orthorhombic Cs4Mg2PbSn (Amm2)
functional: hybrid DFT (HSE06)
theoretical direct gap E_g^dir: 0.52 eV
bandgap calculated with spin–orbit coupling (SOC): 0.45 eV
theoretical smallest direct gap including spin–orbit coupling (SOC): 0.52 eV